First-principles data

Formula  Symmetry  System  Functional  Remark  Result
indium gallium zinc oxide  P2/m, #10  Au_{Ga}, Ga and Zn ordered in rows, charge +1, spin 1/2, about Cs symmetry, nucleus: Zn with 4 O at 1.95 to 2.00 Å, 2.0 Å from the atom with the most spin, mean of 2 alike  PBEsol on HSE06 geometries  the sign means little, as η is near 1  quadrupole coupling eQVzz/h of ⁶⁷Zn 8.65 MHz
wurtzite ZnO  P63mc  vacancy of Zn, charge -1, spin 1/2, about Cs symmetry, nucleus: Zn with 4 O at 1.94 to 2.00 Å, 2.0 Å from the atom with the most spin, mean of 2 alike  PBEsol on HSE06 geometries  -  quadrupole coupling eQVzz/h of ⁶⁷Zn 12.1 MHz; net spin on the atom (in its Voronoi cell) 0.011 electrons